Computed values

r2SCAN+U gives triclinic Mg2FeO3 (space group P-1) an energy separation to the next valence band of the same spin of 1.04 eV.